Calculated properties

KS in P6_3/mmc, No. 194, started as NiAs type
functional: optB88-vdW
volume: 28 Å³/atom

Ag3F3O3Te in R3, No. 146
functional: evGW0@r2SCAN
calculated smallest direct gap: 2.060 eV

Cu8PbPt6Sn in P-1, No. 2
functional: PET-OMat-S (machine-learned potential)
volume: 15 Å³/atom

InAl4Sb4As in I-4
functional: DFT-PBEsol
mean electron mass: 0.07 m_e

Cd4HgZnTe6 in P3m1, +1% uniaxial strain along [0001]
functional: Stillinger-Weber (force field)
volume: 33 Å³/atom

1T-PdSe2, -1.2% uniaxial strain along [0001]
functional: revTPSS
density of states within about 0.2 eV of the Fermi level: 0.396 states/eV per atom
mean Fermi velocity: 5.530 10⁵ m/s
energy relative to the unstrained cell: 0.422 meV/atom
uniaxial stress, positive in tension: -0.493 GPa

AgCd2GaO4 in Aem2, No. 39
functional: DFT-PBEsol
volume: 15 Å³/atom

BiCsLiTl in R3m, No. 160
functional: MACE-MPA-0 (machine-learned potential)
shear modulus (Hill average): 7.25 GPa
Young's modulus (Hill average): 18.76 GPa
elastic constant C11: 27.88 GPa
elastic constant C12: 12.27 GPa
elastic constant C13: 9.46 GPa
elastic constant C33: 20.53 GPa

Ag2Al6NiRu in Amm2, No. 38
functional: DFT-PBEsol
calculated band gap: 0.0 eV

Sc2Ni2Se7 in Fd-3m
functional: PBEsol+DMFT
largest lasting moment of a d shell in the paramagnet: 0.087 μB
largest instantaneous moment of a d shell: 0.939 μB
mass enhancement of the quasiparticles: 1.099

TiCoSi in Pnma, +2% uniaxial strain along [100]
functional: WC
density of states within about 0.4 eV of the Fermi level: 0.755 states/eV per atom

fcc Fe, -1.5% uniaxial strain along [110], other dimensions held
functional: DFT-PBEsol
density of states within about 0.2 eV of the Fermi level: 1.583 states/eV per atom
mean Fermi velocity: 3.827 10⁵ m/s
spin polarisation near the Fermi level: -7.58 %
largest spin moment on one atom: 0.350 μB
energy relative to the unstrained cell: 4.662 meV/atom
uniaxial stress, positive in tension: -9.770 GPa
measured: unstrained Fe (γ, Fm-3m): ordered moment 0.7 μB (for Fe, neutron diffraction)

Bi2CuLiO2S2 in P-4m2, No. 115
functional: G0W0+BSE
median energy of the optical transitions: 4.465 eV

HgSnZr2 in P4/mmm, No. 123
functional: PET-OMat-S (machine-learned potential)
remark: without LO-TO splitting
top optical phonon: 180 cm-1

Mg4NiSTe4 in I-4, No. 82
functional: PET-OMat-S (machine-learned potential)
bulk modulus: 40 GPa

AgAl3In4 in P4/mmm, No. 123
functional: DFT-HSE06
remark: without LO-TO splitting
top optical phonon: 209 cm-1

Ag2Au2Ga in C2/c, No. 15
functional: DFT-r2SCAN
density of states within about 0.2 eV of the Fermi level: 0.268 states/eV per atom

Na3GaI4 in I4/mmm, -1.5% uniaxial strain along [110]
functional: PET-OMat-S (machine-learned potential)
volume: 35 Å³/atom

HfNi4Sb4Ti2 in Ama2, No. 40
functional: DFT-HSE06
density: 8.133 g/cm³
mean distance to the nearest neighbour: 2.496 Å
lattice constant a: 8.349 Å
lattice constant b: 8.348 Å
lattice constant c: 11.67 Å
mean distance from the Ni site to its 7 nearest neighbours: 2.535 Å

3R-TaSe2 in R3m, at 8 GPa
functional: MS-B86bl
density of states within about 0.2 eV of the Fermi level: 0.727 states/eV per atom
mean Fermi velocity: 3.144 10⁵ m/s

Sc2Se2SnTe2 in P1, No. 1
functional: SevenNet-0+D3(BJ) (machine-learned potential)
bulk modulus: 39 GPa

HfRh3Zr2 in Immm, No. 71
functional: DFT-PBEsol
volume: 17 Å³/atom

GeSe2Te3Y6 in C2/m, No. 12
functional: MACE-MPA-0 (machine-learned potential)
volume: 27 Å³/atom

B6As in R-3m, +2.25% shear strain between [0001] and [11-20]
functional: DFT-PBEsol
mean distance to the nearest neighbour: 1.778 Å
shortest distance from B to its first shell of neighbours: 1.720 Å
longest distance from B to its first shell of neighbours: 2.003 Å

Ba3SrAu2O in C2/m, -1% uniaxial strain along [010]
functional: MACE-MPA-0 (machine-learned potential)
volume: 33 Å³/atom

CaCo2Ge2 in I4/mmm, No. 139
functional: PET-OMat-S (machine-learned potential)
energy of formation: -0.5 eV/atom

TiMoIrSi3 in Amm2
functional: DFT-PBEsol
density of states within about 0.2 eV of the Fermi level: 0.596 states/eV per atom

AlGaMgSe3Te in P1, No. 1
functional: DFT-HSE06
bulk modulus: 36 GPa

ClFH8N2 in F-43m, No. 216, at 5 GPa
functional: WC
volume: 7 Å³/atom

As3Ga2NSb2 in P3m1, No. 156
functional: DFT-r2SCAN
calculated band gap: 0.0 eV

AgCo3Ru in R3m, No. 160, at 2 GPa
functional: DFT-r2SCAN
lattice constant a: 2.625 Å
lattice constant c: 32.16 Å
density: 10.01 g/cm³
mean distance to the nearest neighbour: 2.509 Å
shortest distance from Co to its first shell of neighbours: 2.433 Å
longest distance from Co to its first shell of neighbours: 2.753 Å

Al2LaO6Sc in P-3m1, No. 164, +1.5% uniaxial strain along [11-20], other dimensions held
functional: DFT-PBEsol
median energy of the optical transitions: 8.603 eV
energy relative to the unstrained cell: 1.626 meV/atom
uniaxial stress, positive in tension: 3.296 GPa